DFT results

When Sc5Bi3S in P63/mcm is calculated with DFT (r2SCAN), the calculated band gap with spin-orbit coupling is 0.00 eV.